Within RPBE//r2SCAN+rVV10, the reaction NH3 → NH2* + H* (dissociative adsorption) on clean Pd(111) (1.05 nm² cell) (remark: r2SCAN+rVV10 missed its lab check on barriers; its electronic state is in doubt) is found to have an activation barrier (from the adsorbed state) of 1.61 eV, a transition-state energy (relative to the separated reactants) of 1.17 eV and a reverse barrier of 0.99 eV.

Within PBEsol on HSE06 geometries, Be on Si's site next to vanadium (V, which isn't a vacancy) on Si's site in 4H-SiC (space group P63mc) (4H polytype, charge 0, spin 1/2, on the hexagonal site of Si and the quasi-cubic site of Si, about C1 symmetry, nucleus: Be with 3 C at 1.81 to 1.89 Å, part of the defect, 2.26 Å from the atom with the most spin) is found to have an isotropic ⁹Be hyperfine coupling a of 1.04 MHz, an axial ⁹Be hyperfine coupling b (A∥ = a + 2b) of -1.20 MHz, a quadrupole coupling eQVzz/h of ⁹Be of 1.29 MHz and a net spin on the atom (in its Voronoi cell) of 0.055 electrons.